Compound  Space group  Case  Theory  Remark  Result
interstitial H near the interface of orthorhombic Hf0.5Zr0.5O2(100) on amorphous Al2O3  -  6.4 Å into the orthorhombic Hf0.5Zr0.5O2 from interface 1, bonded to 1 O at charge +1, bonded to 1 Hf + 2 Zr at charge -1  TASK  one site in one model; the H stays a proton, with its electrons on the stack's own atoms; the same calculation in HSE06 missed its lab check  effective correlation energy U (charge 0) -2.90 eV
gaseous Rh(CO)(N2)  -  name: carbonyl(dinitrogen)rhodium  G0W0@ωB97X-D3(BJ)//ωB97X-D3(BJ)  not checked against measurements  binding energy of occupied level 1 (counted from the highest, with levels of like energy grouped) 7.4 eV; binding energy of occupied level 2 (counted from the highest, with levels of like energy grouped) 8.1 eV; binding energy of occupied level 3 (counted from the highest, with levels of like energy grouped) 8.9 eV; binding energy of occupied level 4 (counted from the highest, with levels of like energy grouped) 9.2 eV; binding energy of occupied level 5 (counted from the highest, with levels of like energy grouped) 9.5 eV; binding energy of occupied level 6 (counted from the highest, with levels of like energy grouped) 9.9 eV
m-hafnium dioxide  -  pair made of O-site N and a vacancy on the O sublattice (NO–VO), on the O site with 4 Hf neighbours at a mean 2.20 Å and the O site with 4 Hf neighbours at a mean 2.20 Å, net spin 1 μB at charge 0 and 0 μB at charge -1, in a metastable form at charge 0  HISS  this method missed its lab check  transition level above valence band (0/-1) 4.64 eV; transition level below conduction band (0/-1) 1.94 eV
reaction NH3* + F* → NH2* + HF* on Ir(211) precovered with 12.8 F per nm²  -  1.09 nm² cell  harmonic transition-state theory on RPBE//rev-vdW-DF2  the layer rearranges into a higher form than its reference, and a lower one may exist  log10 of the forward rate constant in s⁻¹ (200 °C, per site at unit coverages) -3.0; log10 of the forward rate constant in s⁻¹ (300 °C, per site at unit coverages) 0.0; log10 of the forward rate constant in s⁻¹ (400 °C, per site at unit coverages) 2.0
an O vacancy with added H near the interface of amorphous Al2O3 on ZnO(11-20)  -  0.5 Å into the ZnO from interface 1  r2SCAN meta-GGA  one site in one model; the passivant doesn't stay bonded at the defect; its depth differs with its charge; not checked against measurements  binding energy (positive if bound) relative to a free H atom (Fermi level at the VBM of ZnO) 4.27 eV; binding energy (positive if bound) relative to a free H atom (Fermi level at mid-gap of ZnO) 3.65 eV
bare Pd(111)  -  ordered monolayer of the amine C10H6F17N (R-NH2 → RNH2*, R = 1H,1H,2H,2H-perfluorodecyl), 3.81 molecules per nm², 1 per cell  optB88-vdW on rev-vdW-DF2 geometries  not checked against measurements; r2SCAN+rVV10's magnetism here may be an artefact; noisy by about 0.05 eV  work function of the uncoated surface 5.59 eV
monoclinic ZrO2  P21/c  C on O's site next to Hf on Zr's site, charge -1, spin 1/2, on the O site with 4 Zr at a mean 2.21 Å, about C1 symmetry, nucleus: C with 3 Zr at 2.17 to 2.27 Å and 1 Hf at 2.23 Å, part of the defect and with the most spin  HSE06 hybrid DFT  this charge is never the stable one  principal ¹³C hyperfine value (smallest in size) -34.7 MHz; principal ¹³C hyperfine value (middle in size) -36.3 MHz; principal ¹³C hyperfine value (largest in size) 139 MHz; core-polarization part of the isotropic ¹³C hyperfine coupling -68.1 MHz
wurtzite AlN  P63mc  S on N's site next to S on N's site, charge -1, spin 1/2, about Cs symmetry, nucleus: S with 4 Al at 2.21 to 2.37 Å, part of the defect, 3.35 Å from the atom with the most spin  HSE06 hybrid DFT  the isotropic part lacks core polarization  principal ³³S hyperfine value (smallest in size) 0.44 MHz; principal ³³S hyperfine value (middle in size) 0.50 MHz; principal ³³S hyperfine value (largest in size) 0.67 MHz
oxygen adatom on the (10-15) face of ruthenium with a pre-existing adlayer of 1.8 2,4-pentanedionate ligands per nm²  -  1.69 nm² cell, acac: acetylacetonate  r²SCAN+rVV10//rev-vdW-DF2  the same calculation in rev-vdW-DF2 missed its lab check on clean surfaces; the clean surface's cell may differ in width  change in adsorption energy from the clean surface (positive if weaker) -0.31 eV
dissociation of adsorbed SiBr3CH3 to adsorbed SiBr3 and CH3 on Si-terminated HfSi(210) (lattice constants b < c < a)  -  -  r²SCAN+rVV10//rev-vdW-DF2  not checked against measurements  reaction energy (each species adsorbed separately) -0.78 eV
gas-phase formation of SiCl(OCH3)3 and Al(CH3O)Cl2 from Si(OCH3)4 and AlCl3 via ligand exchange  -  -  collision-limit rate theory on ωB97M-V//ωB97X-D3(BJ)  not checked against measurements; no saddle was found, and the real rate may be far lower; the pair may be trapped as a complex  log10 of an upper bound on the reaction probability per collision (100 °C, high-pressure limit) -2.6; log10 of an upper bound on the reaction probability per collision (200 °C, high-pressure limit) -1.8; log10 of an upper bound on the reaction probability per collision (300 °C, high-pressure limit) -1.3; log10 of an upper bound on the reaction probability per collision (400 °C, high-pressure limit) -1.0
alpha-Al2O3  R-3c  Hg on Al's site, charge +2, spin 1/2, about C1 symmetry, nucleus: O with 3 Al at 1.84 to 1.96 Å and 1 Hg at 2.10 Å, 4.22 Å from the atom with the most spin  r²SCAN on HSE06 geometries  -  quadrupole coupling eQVzz/h of ¹⁷O -5.47 MHz; net spin on the atom (in its Voronoi cell) 0.241 electrons
wurtzite gallium mononitride  -  pair made of N-site As and Ga-site Sc (AsN–ScGa), charge +2, spin 1, about Cs symmetry, nucleus: As with 3 Ga at 2.39 to 2.41 Å and 1 Sc at 2.52 Å, part of the defect and with the most spin  r²SCAN on HSE06 geometries  the isotropic part lacks core polarization; in a test radical the isotropic part was over 25% off the all-electron value  isotropic ⁷⁵As hyperfine coupling a -21.2 MHz; axial ⁷⁵As hyperfine coupling b (A∥ = a + 2b) -73.8 MHz
gas-phase dissociative electron attachment e⁻ + MnCp(CO)2(PF3) → Mn(CO)2(PF3)⁻ + Cp  -  -  B2GP-PLYP-D3(BJ)//ωB97X-D3(BJ)  not checked against measurements; the double hybrid and the other functionals disagree; a ground state's spin is unsure  thermochemical threshold energy at 0 K 5.37 eV
an N dangling bond (backed by two Si and one Ga) with added H near the interface of Si3N4 on the polar faces of GaN  -  1.1 Å into the amorphous Si3N4 from interface 1, the Ga face, (0001), of GaN against Si3N4  r2SCAN meta-GGA  one site in one model; this method missed its lab check  N-H bond length (charge state 0) 1.033 Å; harmonic N-H stretch wavenumber (charge state 0) 3089 cm-1; anharmonic N-H stretch wavenumber (charge state 0) 2820 cm-1; harmonic N-D stretch wavenumber (charge state 0) 2257 cm-1; anharmonic N-D stretch wavenumber (charge state 0) 2115 cm-1
V_O+H near the interface of the HfO2/SiO2/Si(001) stack (model 2)  -  2.6 Å into the amorphous SiO2 from interface 1, the upper (001) face of Si against SiO2  HSE06 hybrid DFT  one site in one model; not checked against measurements  binding energy (positive if bound) relative to a free H atom (charge +1 before and after) 4.18 eV; binding energy (positive if bound) relative to a free H atom (charge 0 before and after) 2.58 eV; binding energy (positive if bound) relative to a free H atom (Fermi level at the VBM of Si) 2.92 eV; binding energy (positive if bound) relative to a free H atom (Fermi level at mid-gap of Si) 2.58 eV; binding energy (positive if bound) relative to a free H atom (Fermi level at the CBM of Si) 2.82 eV
elemental silicon (Si)  #227  lanthanum interstitial at the 90° Shockley partial, Burgers vector 1/6⟨112⟩, line along ⟨110⟩, glide plane (111), core structure: glide set, with the single-period reconstruction, one defect per 15.4 Å of line  HSE06 on r²SCAN geometries  the same calculation in r2SCAN missed its lab check; the clean core has a lower form, which was corrected for  binding energy to the dislocation (positive if they attract, charge +1) 2.81 eV
initially bare Au(100), after adsorbing 5.9 H per nm²  -  reaction 1/2 H2(g) → H(surface), 1.34 nm² cell  RPBE//r²SCAN+rVV10  r2SCAN+rVV10 missed its lab check  mean reaction energy (from zero up to this coverage) 0.22 eV; mean reaction energy (from 3.0 per nm² up to this coverage) 0.22 eV
bilayer of a-HfO2 on top of a-In2O3  -  O atom (bonded to 3 In at 2.02 to 2.05 Å; 3.1 Å from the defect's centre; 3.0 Å into the amorphous In2O3 from the interface) at an In vacancy with added 3 H (charge +2; 3.5 Å into the amorphous In2O3 from the interface) in a stack  PBEsol ΔSCF on HSE06 geometries  atoms' shifts narrowly missed their lab check; one small model of the interface; includes a wider rearrangement of the stack  core-level O 1s binding-energy shift (relative to the mean line inside the amorphous In2O3 without the defect) -0.40 eV; initial-state part of the O 1s shift (relative to the mean line inside the amorphous In2O3 without the defect) -0.63 eV; final-state (screening) part of the O 1s shift (relative to the mean line inside the amorphous In2O3 without the defect) 0.23 eV
In-Ga-Zn oxide (amorphous, 2:1:3 metal atomic ratio)  -  In atom (with a share of the trapped electrons; neighbours O at 2.08, 2.19, 2.25 and 2.64 Å; nearest metal Ga at 2.58 Å; 3.75 Å from the defect) at interstitial H (charge -1; as a hydroxyl; nearest metals Zn at 2.4 Å, Ga at 2.5 Å, Ga at 2.5 Å, Ga at 2.6 Å and Zn at 3.3 Å)  HSE06 on r²SCAN geometries  such values missed their lab check, which had only other elements; a learned potential made the glass; metals trap two of the electrons, and in HSE06 such forms are almost never as stable as charge +1; includes a lasting rearrangement of the glass  quadrupole coupling C_Q of ¹¹⁵In -500 MHz; field-gradient asymmetry η 0.42
Al/Ru-terminated RuAl(110) with an adlayer of N atoms  -  1.01 nm² cell  rev-vdW-DF2  -  work function (1.0 per nm²) 5.04 eV; mean Bader charge per adsorbate (1.0 per nm²) -1.11 e; work function (3.9 per nm²) 5.32 eV; mean Bader charge per adsorbate (3.9 per nm²) -1.12 e; work function (5.9 per nm²) 5.27 eV; mean Bader charge per adsorbate (5.9 per nm²) -1.32 e
gas-phase formation of Ta(CH3O)(CH3)4 and Al(CH3O)(CH3)2 from Ta(CH3O)2(CH3)3 and Al(CH3)3 via ligand exchange  -  -  ωB97X-D3(BJ)  -  activation entropy at 298 K and 1 bar (from separated reactants, singlet path) -184.4 J/(mol K); zero-point contribution to the activation enthalpy (from separated reactants, singlet path) 6.5 kJ/mol
the gas-phase ion-pair formation e⁻ + MoO2H(iPr-amd) → MoO2H⁻ + iPr-amd⁺ (rearranged) + e⁻  -  iPr-amd: N,N'-diisopropylacetamidinato  PBE0-D3(BJ)//ωB97X-D3(BJ)  not checked against measurements  thermochemical threshold energy at 0 K 7.94 eV
N diffusion along the coincidence interface of W(001) with TiN(001)  -  matched at 8:9 surface cells, rotated by 45°, TiN strained by -0.2% and -0.2%  r2SCAN meta-GGA  this method missed its lab check; an idealized interface; metastable, as the host can rebuild around the defect  activation energy including any defect formation (along [010]) 2.48 eV; activation energy including any defect formation (along [-100]) 2.48 eV; activation energy in the easiest direction minus the bulk's 1.66 eV; activation energy in the easiest direction minus the bulk's, plus the segregation energy -1.73 eV